First-principles data

With AK13, we obtain for ordered Ga0.2Al0.8As0.4Sb0.6 (I-4m2) (-1.5% (001) biaxial strain, out-of-plane dimension fixed) a mean electron effective mass of 0.27 electron masses. With HSEsol, we obtain for Pb5S2I6 (C2/m) a computed smallest direct gap of 2.352 eV. In experiments on Pb5S2I6 (C2/m), the optical gap is 2.0 eV (approximate value, reflection spectra).